Computed values

At the HISS level, güggenite (MgCu2O3) shows a mean density of states in a window of roughly ±0.4 eV centred on EF of 0.190 states/eV per atom.
At the DFT-PBEsol level, MgAl2Se2Te2 [C2] shows a bulk modulus B0 of 33 GPa.
According to DFT-r2SCAN, CaAu5Ge2 [Immm] has a ΔEf of -0.3 eV/atom.
At the DFT-r2SCAN level, a Ti-on-Ta substitution (TiTa) in Ta4AlGe [P4/mcc] (1 in every 16 substituted) shows a substitution energy E_sub of -0.4 eV.
At the DFT-HSE06 level, a (100) film of Ni3Ge (about 9 Å thick, with Pd for the outermost Ni) shows a mean density of states in a window of roughly ±0.2 eV centred on EF of 0.350 states/eV per atom.
At the HISS level, the (11-20) surface of PtAg3 [R-3m] (4.2 Å thick) shows a calculated band-gap energy of 0.0 eV.
According to rev-vdW-DF2, As substituting for Ge (5-fold site) in La3Pd4Ge4 [C2/m] (1 in 12) (remark: doubtful: it includes the strain energy of another functional's geometry) has a substitution energy E_sub of -0.3 eV.
According to DFT-HSE06, Nb3MoCo2Cu2 [P4mm] has a calculated band-gap energy of 0.0 eV.
At the DFT-PBEsol level, a neutral Br vacancy in TlMnVBr6 [P312] (27-atom cell, from the pure elements) shows a defect formation energy of 1.9 eV.
At the SCAN level, Cd3Pb2Sn3S8 [Pmm2] (remark: doubtful: it includes the strain energy of another functional's geometry) shows a mixing energy relative to Pb5Sn3S8 and Cd5Sn3S8 in the Pmm2 structure of 30.00 meV per atom.
According to HISS, the (11-20) surface of SrCaNiZn [R3m] (6.3 Å thick) has a calculated band-gap energy of 0.0 eV.
According to DFT-PBEsol, Pd2TeSe2S [P21] has a ΔEf of -0.3 eV/atom.
At the DFT-PBEsol level, the (010) surface of TiV2C2 [Immm] (6.0 Å thick) shows a surface energy per unit area of 2.5 J/m2.
According to DFT-PBEsol, IrCo5Al6 [C2/m] has a mean density of states in a window of roughly ±0.4 eV centred on EF of 0.458 states/eV per atom.
According to r2SCAN+rVV10, Ca6FeN5 [P63/mcm] (remark: doubtful: the cells may differ in a second way, such as a distortion that only some of them made, so their differences needn't come from the stated change) has a mean density of states in a window of roughly ±0.4 eV centred on EF of 0.196 states/eV per atom.
At the DFT-r2SCAN level, the (001) surface of Pd8InSn2 [Immm] (12.1 Å thick) shows a mean NN distance of 2.693 angstrom, an extent of the slab's atomic coordinates along the surface normal of 10.34 angstrom and a smallest interatomic separation of 2.634 angstrom.
According to SOGGA, a Sn-on-P substitution (SnP) in Cd2GeSiP4 [I-4] (1 in every 20 substituted) (remark: doubtful: it includes the strain energy of another functional's geometry) has a substitution energy E_sub of 1.6 eV.
At the mTASK level, Pb substituting for In in InGaSe2 [Pmma] (1 in 8) (remark: doubtful) shows a total magnetic moment per cell of 0.111 μB and a largest local magnetic moment (spin contribution) of 0.027 μB.
According to MACE-MPA-0 (machine-learned potential), Sr4Se3Te [Pmmm] has a bulk modulus B0 of 38 GPa.
According to r2SCAN+rVV10, a neutral Mg-on-Nb antisite (MgNb) (site 1 of 2) in MgZrNb2O8 [C2] (supercell of 24 atoms) has a total magnetic moment per cell of 3 μB and a largest local magnetic moment (spin contribution) of 0.707 μB.
At the DFT-PBEsol level, the (100) surface of La3IrPt2 [C2/m] (20.6 Å film) shows a surface energy per unit area of 1.1 J/m2.
According to MACE-MPA-0 (machine-learned potential), a neutral missing O atom (VO) (site 4 of 6) in KZnB3O6 [P-1] (relative to the pure elements, supercell of 44 atoms) has a defect formation energy of 6.2 eV.
According to DFT-r2SCAN, the (100) surface of Rh4Ni [I4/m] (8.8 Å thick) has a mean NN distance of 2.593 angstrom, an extent of the slab's atomic coordinates along the surface normal of 8.058 angstrom and a smallest interatomic separation of 2.562 angstrom.
At the DFT-r2SCAN level, a (0001)-cut slab of Sc2Ni6Si (around 11 Å in thickness, indices relative to the ordered structure's axes) shows a work function Φ of 4.6 eV.
According to vdW-DF, TiNbAl6 [P4/mmm] (remark: doubtful: it includes the strain energy of another functional's geometry) has a mixing energy relative to TiAl3 and NbAl3 in the Pm-3m structure of -1.836 meV per atom.
At the vdW-DF2 level, Cd5InHg2Zn4S12 [P3m1] (middle pair) (remark: doubtful: it includes the strain energy of another functional's geometry) shows a pair interaction energy E_int (negative values indicate attraction) of 0.099 eV.
According to HISS, a neutral missing Si atom (VSi) (9-fold site) in LaNi6Si4 [P-6m2] (supercell of 33 atoms) has a mean density of states in a window of roughly ±0.4 eV centred on EF of 0.381 states/eV per atom.
According to DFT (LDA), the (10-10) surface of AlTiSiN [P63mc] (9.8 Å thick) (remark: doubtful: the cells may differ in a second way, such as a distortion that only some of them made, so their differences needn't come from the stated change) has a mean density of states in a window of roughly ±0.2 eV centred on EF of 0.555 states/eV per atom.
According to DFT-HSE06, a Ba-on-Na substitution (BaNa) in Rb2Na2ThO4 [C2/m] (1 in every 6 substituted) has a calculated largest energy gap near the Fermi level of 2.560 eV and a calculated highest occupied to lowest unoccupied eigenvalue gap of 0.000 eV.
At the SOGGA level, a neutral Zn vacancy (site 5 of 5) in Cd5Zn5S8Se2 [Cm] (40-atom cell, from the pure elements) (remark: doubtful: it includes the strain energy of another functional's geometry) shows a defect formation energy of 4.0 eV.
According to DFT (LDA), FeIrMnGa [F-43m] (remark: doubtful) has an E_MCA (positive: easy axis, negative: easy plane) of 0.000 meV per atom, a K_MCA (> 0 for an easy axis) of 0.000 MJ/m³ and a μ_orb of the most magnetic element of -0.031 μB.
According to DFT-r2SCAN, a neutral missing La atom (VLa) (6-fold site) in La8Ir3RhAu3 [R-3m] (supercell of 30 atoms) has a mean radial displacement of the defect's first coordination shell (positive outward) of -0.744 angstrom and a largest host-atom relaxation distance of 1.042 angstrom.